Computed values

compound; symmetry; system; functional; result
sulvanite Cu3NbS4; -; temperature: 600, bands: hse06, carriers: electrons, doping: 21; AMSET (r²SCAN's bands fitted to HSE06's, with spin-orbit coupling); "AMSET-calculated electron mobility μe at 600 K 45 cm² V⁻¹ s⁻¹; μe (AMSET, 600 K, second-best axis) 45 cm² V⁻¹ s⁻¹; Fröhlich scattering fraction for electrons in the impurity-free crystal at 600 K 68 %; intrinsic electron–polar-phonon scattering rate at 600 K 20.8 per ps; AMSET electron mobility at n = 10²¹ cm⁻³ and 600 K 16 cm² V⁻¹ s⁻¹; n-type conductivity calculated with AMSET at 600 K and a carrier density of 10²¹ cm⁻³ 2544 S/cm"
SrAgP; P63/mmc, no. 194; -; AMSET without the carriers' screening of phonons (r²SCAN's bands fitted to HSE06's, with spin-orbit coupling); "AMSET-calculated electron mobility μe at 600 K 16 cm² V⁻¹ s⁻¹; AMSET thermopower at n = 10¹⁹ cm⁻³ and T = 600 K -491 μV/K; electrical conductivity σ calculated with AMSET for 10¹⁹ cm⁻³ electron doping at 600 K 23 S/cm; μe (AMSET, 600 K, second-best axis) 21 cm² V⁻¹ s⁻¹; AMSET-calculated mobility at 600 K for an electron concentration of 10¹⁹ cm⁻³ 14 cm² V⁻¹ s⁻¹; intrinsic electron–polar-phonon scattering rate at 600 K 152.4 per ps"
TlScSe2; R-3m; temperature: 600, bands: hse06, carriers: electrons, doping: 19; AMSET without the carriers' screening of phonons (r²SCAN's bands fitted to HSE06's, with spin-orbit coupling); "AMSET-calculated electron mobility μe at 600 K 7 cm² V⁻¹ s⁻¹; μe (AMSET, 600 K, second-best axis) 7 cm² V⁻¹ s⁻¹; Fröhlich scattering fraction for electrons in the impurity-free crystal at 600 K 94 %; intrinsic electron–polar-phonon scattering rate at 600 K 269.2 per ps; AMSET-calculated mobility at 600 K for an electron concentration of 10¹⁹ cm⁻³ 7 cm² V⁻¹ s⁻¹; electrical conductivity σ calculated with AMSET for 10¹⁹ cm⁻³ electron doping at 600 K 11 S/cm"